First-principles data

At the r2SCAN+U level, trigonal SrMnF$_6$ (P$\bar{3}$1c) shows a mean Bader charge on strontium atoms of 1.78 e, a mean Bader charge on manganese atoms of 2.29 e and a mean Bader charge on fluorine atoms of -0.68 e.